Fe7Ni6Pt (space group P4/mmm) | optPBE-vdW | average DOS within approximately ±0.4 eV of the Fermi level 0.822 states/eV per atom | spin polarisation near the Fermi level -35.86 % | highest spin magnetic moment among all atomic sites 2.576 μ_B
TiMo2NbSe8 (space group Pmm2) | SOGGA11 | average DOS within approximately ±0.4 eV of the Fermi level 0.586 states/eV per atom
D022 tantalum trialuminide, Be on the Al site (site 1 of 2), with 6.67% beryllium | DFT (r2SCAN) | average DOS within approximately ±0.4 eV of the Fermi level 0.204 states/eV per atom
Pt4Ni3Cu9 (space group Amm2), neutral Pt vacancy (next to 10 Cu and 2 Ni), 32-atom cell | AM05 | average DOS within approximately ±0.4 eV of the Fermi level 0.957 states/eV per atom | spin polarisation near the Fermi level -18.03 % | total spin moment per cell 2.355 μ_B | highest spin magnetic moment among all atomic sites 0.369 μ_B
B2 cobalt aluminide | PBEsol+SOC | average DOS within approximately ±0.4 eV of the Fermi level 0.509 states/eV per atom
D03 Fe3Ga, Hg on the Ga site, sublattice concentration 1/8 | DFT (PBEsol) | average DOS within approximately ±0.4 eV of the Fermi level 0.950 states/eV per atom | spin polarisation near the Fermi level -35.69 % | total spin moment per cell 49.18 μ_B | highest spin magnetic moment among all atomic sites 2.465 μ_B
NiPS (space group Pca21), neutral S-on-P antisite, calculated in a cell of 24 atoms | BLYP | average DOS within approximately ±0.4 eV of the Fermi level 0.582 states/eV per atom
famatinite-type AsCu3Se4 | SG4 | average DOS within approximately ±0.4 eV of the Fermi level 0.387 states/eV per atom